Computed values

- orthorhombic GaGd2SbO7 (Imma): r²SCAN shifted to the HSE06 gap onset of direct absorption at 1 per μm 4.56 eV, computed onset above band gap 0.33 eV, onset of direct absorption at 10 per μm 5.39 eV, direct absorption at 589 nm 0.00 per μm, efficiency of an ideal solar cell 0.5 μm thick by direct absorption 0.0 %
- trigonal Bi3AmCe2 (P-3m1): r²SCAN+rVV10 mean interband ε2 from 800 to 2500 nm 13
- orthorhombic Co5ScP3 (Pnma): r²SCAN shear modulus 121 GPa, Young's modulus 305 GPa, Poisson ratio 0.26, density 6.95 g/cm³, hydrostatic bulk modulus 214 GPa, universal anisotropy index 0.04
- tetragonal AgLiBr2 (P-4m2): r²SCAN+rVV10 shifted to the HSE06 gap refractive index at 589 nm (across c) 1.85, refractive index at 589 nm (along c) 1.87
- Cs8PaO6 (R-3): r²SCAN+rVV10 energy of formation -1.94 eV per atom
- orthorhombic LaSb3O9 (Cmcm): r²SCAN mean electron mass 0.38 electron masses
- rhombohedral Ga3Sc4 (R-3): r²SCAN largest spin moment within a sphere 0.53 μB
- tetragonal Rh6FeNb (P4/mmm): r²SCAN permittivity at 633 nm (ε1) -5.1, permittivity at 633 nm (ε2) 48